According to PET-OMat-S (machine-learned potential), S(Hf)^{0} in HfNbPtS6 (P3m1, no. 156) (36-atom supercell, referenced to the pure elements) (remark: doubtful: it includes the strain energy of another functional's geometry) has a defect formation energy of 6.40 eV.